Crystal; Space group; Case; Method; Remark; Result; experiment
MgPbP2 (magnesium lead phosphide); I-42d; [001] axis strained uniaxially by +1.6%; DFT-PBEsol; -; "optical absorption threshold at 10 per micron 1.273 eV; 589 nm reflectivity 35.72 %; 589 nm refractive index 3.273; 589 nm extinction coefficient 1.453; 193 nm refractive index 1.352; 193 nm extinction coefficient 2.341"; -
Ge4Sn2S3Te3; P3m1; -; DFT-HSE06; -; calculated smallest valence-to-conduction band gap at the same k-point 0.755 eV; -
CaCoAgSi2 (calcium cobalt silver silicide); I-4m2; -; DFT-HSE06; without LO-TO splitting; highest phonon wavenumber at q = 0 (without LO–TO splitting) 409 1/cm; -
ordered Cs2AgP0.5As0.5; Amm2; -; DFT-PBEsol; without LO-TO splitting; highest phonon wavenumber at q = 0 (without LO–TO splitting) 287 1/cm; -
PtS2; Pnnm; -; DFT-r2SCAN; -; calculated bandgap 0.0 eV; PtS2 (P-3m1): band gap = 0.95 eV (layer-type structure)
Y3Ru4Sb (yttrium ruthenium antimonide); R-3m; -; PBEsol+DMFT; -; calculated bandgap 0.0 eV; -
C23H11F5O2S2; P-1; at 0.5 GPa; sX-LDA; -; calculated bandgap 1.8 eV; -
V6AlSn intermetallic; R-3; -; r2SCAN+D3(BJ)-ATM; -; calculated bandgap 0.0 eV; -
Au3Ni4In2 intermetallic; C2/m; ε_biax = -1% in the (001) plane; DFT-r2SCAN; -; "longest In–neighbour distance in the first coordination sphere 2.933 Å; ε⊥ (normal to the (001) plane) 1.158 %"; -
Zr3Au2In intermetallic; P4/mmm; [001] axis strained uniaxially by +1%; DFT-r2SCAN; -; "mean density of states in a window of roughly ±0.2 eV centred on EF 0.855 states/eV per atom; uniaxial stress (tension positive) 0.824 GPa"; -
CaPd2Sn2; I4/mmm; -; DFT-PBEsol; -; mean density of states in a window of roughly ±0.2 eV centred on EF 0.506 states/eV per atom; -
Rb2Au6SnPb intermetallic; R3m; -; PET-OMat-S (machine-learned potential); -; "elastic modulus C11 68.97 GPa; elastic modulus C12 44.35 GPa; elastic modulus C13 20.89 GPa; elastic modulus C33 28.03 GPa; elastic modulus C44 -0.42 GPa"; -
NbMoRuCo intermetallic; F-43m; [111] axis strained uniaxially by -2.4%; AM05; -; magnetic moment 0.1 μB/atom; -
AlCr2Ti2C3 MAX phase; -; -; MACE-MPA-0 (machine-learned potential); -; ΔHf -0.5 eV/atom; -
ordered Hg0.5Cd0.5S0.5Te0.25Se0.25; P1; -; DFT-r2SCAN; -; ΔHf -0.4 eV/atom; -
Hf4CoCu3 intermetallic; Pmm2; -; PET-OMat-S (machine-learned potential); without LO-TO splitting; highest phonon wavenumber at q = 0 (without LO–TO splitting) 214 1/cm; -